Calculated properties

1. Y₂Mn₂Ga₂C (C2/m): r2SCAN magnetic moment per atom 0.9 μ_B/atom
2. Co3Zn4 (R-3m): PBEsol+SOC magnetic moment per atom 0.5 μ_B/atom